DFT results

| Compound | Symmetry | Functional | Result |
|---|---|---|---|
| BaLa₅Zn₄ intermetallic | No. 123 | r²SCAN | μ_Ba 0.19 μ_B |
| VPd₂Au intermetallic | No. 123 | r²SCAN | first-neighbor distance r(V–Pd) 2.68 Å; nearest-neighbour Au–Au distance 2.79 Å |
| Mg₃Ag₄In₂Ga₂ intermetallic | No. 164 | r²SCAN | second-order elastic constant C11 103 GPa; second-order elastic constant C12 57.4 GPa; second-order elastic constant C13 46.1 GPa; second-order elastic constant C33 78.8 GPa; second-order elastic constant C44 11.0 GPa; second-order elastic constant C14 0.9 GPa |
| lanthanum iridium germanide LaIr₄Ge₂ | No. 136 | r²SCAN | lanthanum electric field gradient (Vzz) -7.43 ×10²¹ V/m²; lanthanum electric field gradient (EFG) asymmetry parameter 0.10; La quadrupolar coupling constant CQ (absolute value) 37.0 MHz; highest-frequency La NQR line 7.92 MHz; germanium electric field gradient (Vzz) 5.05 ×10²¹ V/m²; germanium electric field gradient (EFG) asymmetry parameter 0.05 |